{"compound": "second transition state in the aqueous cleavage of the Ga-As bond of Ga(OH)2(H2O)-AsH2 (a cluster model of GaAs) by acetic acid", "system": "3 further explicit waters, etchant at 1 mol/L, a path on which the metal first binds the new group; at this point: H transfer", "method": "ωB97M-V/SMD//B3LYP-D4", "Wiberg bond index (WBI) for the Ga-As bond to the departing group": 0.81, "q_IAO(central Ga) [e]": 1.13, "IAO charge on the leaving As [e]": 0.15}